Computed values

Formula, Functional, Remark, Threshold voltage shift [V], Thickness increase [Å], Energy per cation with respect to the bulk crystalline oxide [eV]
SiO₂(amorphous)/HfO₂(largely crystalline) with a layer of 75% Ra–25% Ta mixed oxide, r2SCAN, a learned potential made the glass, -0.951, 3.650, -1.157
SiO₂(amorphous)/HfO₂(largely crystalline) with a layer of 75% Ti–25% Eu mixed oxide, r2SCAN, a learned potential made the glass, -0.197, 2.542, 0.084
amorphous SiO2/largely crystalline HfO2 with an oxide layer of 75% Na and 25% Sn, r2SCAN, a learned potential made the glass, -1.238, 1.842, -0.881
SiO₂(amorphous)/HfO₂(largely crystalline) with a layer of 75% Sr–25% Li mixed oxide, r2SCAN, a learned potential made the glass, -1.219, 2.085, -1.043